1. LaHfTiIr2 (No. 119): r²SCAN field gradient Vzz (Ir) -22.1 ×10²¹ V/m², field gradient's asymmetry (Ir) 0.12, quadrupole coupling size (Ir) 436 MHz, highest NQR line (Ir) 219 MHz